First-principles data

| formula | symmetry | case | functional | remark | specific surface energy [J/m²] |
|---|---|---|---|---|---|
| (11-20) ordered Hg0.25Zn0.75S surface | No. 156 | 3.9 Å film | r²SCAN | - | 0.32 |
| (001) ordered LaP0.8As0.2 surface | No. 71 | 10.6 Å film | GGA-PBEsol | - | 1.30 |
| MgZn2O3 | C2221 | (110) surface, 8.6 Å film | GGA-PBEsol | - | 1.76 |
| (101) NiAu4Ag surface | No. 123 | 11.1 Å film | MACE-MPA-0 (machine-learned potential) | - | 0.98 |
| (101) Y5Pd4In surface | No. 123 | 6.9 Å film | PET-OMAD-S (machine-learned potential) | - | 1.33 |
| (010) ZrTiTe3 surface | No. 11 | 5.7 Å film | PET-MAD-S 1.6 (machine-learned potential) | - | 0.61 |
| (100) Sr2ZnNAs surface | No. 11 | 6.5 Å film | TM | doubtful: it includes the strain energy of another functional's geometry | 0.68 |
| (10-10) Hf3Ti3Ge2Si surface | No. 189 | 6.0 Å film | HSE | doubtful: it includes the strain energy of another functional's geometry | 2.44 |
| FeCo2B | Pnma | (010) surface, 16.3 Å film | HISS | doubtful: it includes the strain energy of another functional's geometry | 1.95 |
| (110) Sc4GeTe4 surface | No. 12 | 11.3 Å film | DFT-LDA | doubtful: it includes the strain energy of another functional's geometry | 1.14 |
| (100) Ta5Mo surface | No. 12 | 19.6 Å film | DFT-LDA | doubtful: it includes the strain energy of another functional's geometry | 3.13 |
| Sr2TeH2 | I4/mmm | (100) surface, 12.3 Å film | GGA-PBEsol | - | 0.92 |
| (001) CsAuTeSe2 surface | No. 15 | 10.9 Å film | r²SCAN | - | 0.11 |
| (11-20) Cd3ZnS3Te surface | No. 156 | 10.3 Å film | PET-OMAD-S+D3(BJ) (machine-learned potential) | - | 0.43 |
| (100) MgZn2SSe2 surface | No. 44 | 9.9 Å film | PBEsol+D3(BJ) | doubtful: it includes the strain energy of another functional's geometry | 0.68 |
| (10-10) Zr3Ti3SiAs2 surface | No. 189 | 17.9 Å film | DFT-LDA | doubtful: it includes the strain energy of another functional's geometry | 2.18 |
| (10-10) BaV2CoO8 surface | No. 147 | 4.5 Å film | r²SCAN | doubtful: the reference from which the result counts may be unsound | 0.44 |
| (110) KAt surface | No. 225 | 12.7 Å film | r2SCAN+D3(BJ)-ATM | - | 0.25 |
| (101) La2Cu2Ga surface | No. 127 | 7.0 Å film | N12 | - | 1.08 |
| (10-11) SrLa2 surface | No. 164 | 18.6 Å film | r2SCAN+D4 | - | 0.63 |
| Sc4PtNi3 | R-3m | (11-20) surface, 4.5 Å film | r2SCAN+rVV10 | doubtful: it includes the strain energy of another functional's geometry | 1.54 |
| (100) YCuOSe surface | No. 129 | 7.7 Å film | SevenNet-0 (machine-learned potential) | - | 0.77 |
| MnAl | I41/amd | (101) surface, 6.6 Å film | GGA-PBEsol | - | 2.47 |
| Pt3Au2Cu4 | C2/m | (100) surface, 8.0 Å film | BEEF-vdW | doubtful: it includes the strain energy of another functional's geometry | 1.44 |